Calculated properties

We ran r²SCAN on HSE06 geometries on the Zr_Al–C_Al complex in corundum (Al2O3) (charge +1, spin 1/2, about C3 symmetry, nucleus: O with 4 Al at 1.84 to 2.00 Å, 3.86 Å from the atom with the most spin, mean of 3 alike) (remark: this charge is never the stable one) and found that its nuclear quadrupole coupling constant of ¹⁷O is 2.54 MHz and its Voronoi atomic spin population ρ is 0.005 electrons. When an O atom (bonded to 1 In and 3 Zn; to 4 Zn without the defect; 2.26 Å from the defect) at an O vacancy (charge +2; the missing O was bonded to 2 In and 1 Zn; nearest metals In at 2.1 Å, Zn at 2.2 Å, In at 2.3 Å, Zn at 2.6 Å and Zn at 3.2 Å) in amorphous In-Zn-O with In:Zn = 1:2 is calculated with LAK on r²SCAN geometries (remark: such values missed their lab check; a learned potential made the glass), the C_Q (e²qQ/h) of ¹⁷O is -2.08 MHz. When the Ni/Si-terminated NiSi(010) slab with Sc substituted for one of its top-layer Si atoms (axes b < a < c) is calculated with BEEF-vdW on rescaled rev-vdW-DF2 geometries (remark: the same calculation in rev-vdW-DF2 missed its lab check on pure metals), the substitutional energy of Sc at the Si site (μ_Sc and μ_Si from the pure solids) is -1.02 eV and the segregation energy relative to the equivalent site 5.0 Å below the surface (negative if this site is favored) is -1.30 eV. When the Ti_Ga–Be_Ga complex in monoclinic Ga2O3 (in its lowest form at each charge) is calculated with DD-r²SCAN (remark: the supercell may bias an open shell's anisotropy; not checked against measurements), the dE_f/dε_∥ ((001) biaxial strain, tension positive, charge state -1, EF = E_VBM) is 31 meV/% and the slope of defect formation energy vs. tensile strain, uniaxial stress along [100], charge -1, Fermi level at the valence band edge is 5 meV/%.